Calculated properties

compound	space group	case	theory	result
TaPd	P4/nmm	$\mathrm{Na_{Ta}}$ defect, substituted fraction x = 1/16	r²SCAN	lattice constant a 3.279 Å; lattice constant c 6.111 Å; mean distance from the doped site to its 14 nearest neighbours 2.998 Å; change in volume per atom 0.229 %
WAu$_5$Pd$_2$	Fmmm	-	r²SCAN	lattice constant a 6.022 Å; lattice constant b 8.000 Å; lattice constant c 11.05 Å; density 17.23 g/cm³; mean distance to the nearest neighbour 2.720 Å; mean distance from Pd to its 12 nearest neighbours 2.873 Å
Sc$_4$Pd$_2$NiZn	R-3m	-	r²SCAN	lattice constant a 4.629 Å; lattice constant c 22.63 Å
Sc2Ag3Ga2	Cmmm	-	r²SCAN	lattice constant a 4.108 Å; lattice constant b 18.98 Å; lattice constant c 3.263 Å; density 7.219 g/cm³; mean distance to the nearest neighbour 2.704 Å; shortest distance between two atoms 2.500 Å
ScInS$_2$	P6$_3$/mmc	-	r²SCAN	lattice constant a 3.739 Å; lattice constant c 14.89 Å
BaSi2	P4332	Tl substituting for Si, 1 in 32	GGA-PBEsol	lattice constant a 6.691 Å; mean distance from the doped site to its 3 nearest neighbours 2.662 Å; change in volume per atom 1.450 %
Ti4Cu2O	Fd-3m	Fe substituting for Ti (6-fold site), 1 in 16	r²SCAN	lattice constant a 11.35 Å; mean distance from the doped site to its 6 nearest neighbours 2.420 Å; change in volume per atom -0.957 %
Ru$_5$Pt$_3$	C2/m	-	r²SCAN	lattice constant a 9.432 Å; lattice constant b 5.414 Å; lattice constant c 4.725 Å; density 15.97 g/cm³; mean distance to the nearest neighbour 2.678 Å; β of the conventional cell 110.0 °
AgCuAl$_2$S$_4$	I-42m	$\mathrm{Pb_{Al}}$ defect, substituted fraction x = 1/8	r²SCAN	lattice constant a 5.393 Å; lattice constant c 11.20 Å; mean distance from the doped site to its 4 nearest neighbours 2.666 Å; change in volume per atom 3.339 %
Rh$_2$CuGe	Fm-3m	-	r²SCAN	lattice constant a 5.933 Å
VPt2Pd	P4/mmm	-	r²SCAN	lattice constant a 3.896 Å; lattice constant c 3.875 Å
KScSe$_2$	R-3m	-	r²SCAN	lattice constant a 3.995 Å; lattice constant c 22.66 Å